Formula, System, Theory, Remark, Energy of the heaped or upright form less the flat-lying form [eV]
Sn_3 cluster supported on a WSe2 monolayer, unreacted with the surface, DFT-PBEsol, the same calculation in r2SCAN+rVV10 missed its lab check, 0.04
a 4-atom Co cluster on bare MgO(100), unreacted with the surface, r2SCAN+rVV10, this method missed its lab check; the flat form isn't level, -0.42
"Ni_4 on tetragonal W2N (β-Mo2N type), clean (001) surface", unreacted with the surface, RPBE, "the same calculation in r2SCAN+rVV10 missed its lab check; rests on an intact structure that is metastable against reacting with the surface; the surface is metastable, as it has a lower form", 1.49
a 2-atom Ta cluster on monolayer MoS2, unreacted with the surface, rev-vdW-DF2, "the same calculation in r2SCAN+rVV10 missed its lab check; a much lower form may have been missed; rests on an intact structure that is metastable against reacting with the surface; the heaped form may be barely stable, or a saddle", 1.32